Computed values

At the rVV10 level, TiMo2TaSe8 in Pmm2 shows a calculated bandgap of 0.0 eV. At the PBE0@PBE level, KLi3GeO4 in P-1 (-1% biaxial strain in the (001) plane) shows a calculated bandgap of 6.3 eV. According to LDA, RbYOS in Pmm2 has a calculated bandgap of 1.1 eV. At the RPBE level, GaAl₂Sb₃ in Cc shows a calculated bandgap of 1.0 eV. At the r2SCAN level, ordered Sn₀.₁₂₅Si₀.₃₇₅Ge₀.₅ in P-4m2 (uniaxial [001] strain of +1.6%) shows a calculated bandgap of 0.5 eV. According to r2SCAN, ordered CoS₀.₅Se₀.₅ in P4mm has a calculated bandgap of 0.0 eV. According to HSE06@PBE, BaPbZr₂O₆ in Cmcm has a calculated bandgap of 4.5 eV. At the HSE06@PBE level, CdZn₂S₃ in P3m1 (keeping the CdZn₂Se₃ lattice) shows a calculated bandgap of 2.2 eV. At the HSE06@PBE level, InGaAl₂O₆ in R3 (+2% equibiaxial strain in (0001)) shows a calculated bandgap of 4.2 eV. At the HSE06 level, sodium ferrite in C2/m shows a calculated bandgap of 2.9 eV. At the PBE level, L12 trinickel silicide (+2.4% equibiaxial strain in (111)) shows a calculated bandgap of 0.0 eV. As measured, unstrained Ni3Si (Pm-3m) has a band gap of 0 eV (metallic, no gap). At the HSE03 level, ZnSnPbCl₆ in P312 (keeping the CdSnPbCl₆ lattice) shows a calculated bandgap of 2.3 eV.